Computed values

t-HfO₂
functional: a calculation of effective masses (r2SCAN on HSE06's structure, without spin-orbit coupling)
energy separation between the VBM and the opposite-spin valence band edge: 0.00 eV